Computed values

Calculations on Nb2Ti2C3 in C2/m with r2SCAN yield a rigidity modulus of 135 GPa and a Young's modulus of elasticity of 336 GPa.